Calculated properties

Formula & Symmetry & Theory & Result \\
\hline
Y3ScTe6 & R-3 & r²SCAN+rVV10 & principal component of the electric field gradient at the yttrium site -4.26 ×10²¹ V/m²; Y-site field-gradient asymmetry parameter 0.47 \\
Al9Ga2Zn & P4/mmm & r2SCAN & principal component of the electric field gradient at the zinc site -0.25 ×10²¹ V/m²; Zn-site field-gradient asymmetry parameter 0.00; magnitude of the Zn quadrupole coupling constant 0.724 MHz; highest NQR transition frequency for Zn 0.217 MHz \\
KZnPuTe3 & Cmcm & r²SCAN+rVV10 & principal component of the electric field gradient at the potassium site -0.33 ×10²¹ V/m²; K-site field-gradient asymmetry parameter 0.16; magnitude of the K quadrupole coupling constant 0.480 MHz; highest NQR transition frequency for K 0.241 MHz; principal component of the electric field gradient at the zinc site -3.03 ×10²¹ V/m²; Zn-site field-gradient asymmetry parameter 0.53 \\
Au3Ba8N & C222 & r2SCAN & principal component of the electric field gradient at the nitrogen site -0.09 ×10²¹ V/m²; N-site field-gradient asymmetry parameter 0.90; magnitude of the N quadrupole coupling constant 0.043 MHz; highest NQR transition frequency for N 0.042 MHz \\
SrTi2O5 & Cmcm & r2SCAN & principal component of the electric field gradient at the strontium site -12.1 ×10²¹ V/m²; Sr-site field-gradient asymmetry parameter 0.63; magnitude of the Sr quadrupole coupling constant 88.9 MHz; highest NQR transition frequency for Sr 14.3 MHz; principal component of the electric field gradient at the titanium site -1.75 ×10²¹ V/m²; Ti-site field-gradient asymmetry parameter 0.97 \\
Pt2TiScSr & I-4m2 & r2SCAN & principal component of the electric field gradient at the strontium site 4.42 ×10²¹ V/m²; Sr-site field-gradient asymmetry parameter 0.00; magnitude of the Sr quadrupole coupling constant 32.6 MHz; highest NQR transition frequency for Sr 5.44 MHz; principal component of the electric field gradient at the scandium site 4.33 ×10²¹ V/m²; Sc-site field-gradient asymmetry parameter 0.00 \\
Al6Am4PoO12 & I-43m & r2SCAN & principal component of the electric field gradient at the aluminum site 1.00 ×10²¹ V/m²; Al-site field-gradient asymmetry parameter 0.00; magnitude of the Al quadrupole coupling constant 3.54 MHz; highest NQR transition frequency for Al 1.06 MHz; principal component of the electric field gradient at the polonium site 0.00 ×10²¹ V/m²; principal component of the electric field gradient at the oxygen site 2.37 ×10²¹ V/m² \\
Mn2GeO4 & Pnma & r²SCAN+U & principal component of the electric field gradient at the germanium site 4.46 ×10²¹ V/m²; Ge-site field-gradient asymmetry parameter 0.99; magnitude of the Ge quadrupole coupling constant 21.1 MHz; highest NQR transition frequency for Ge 3.22 MHz \\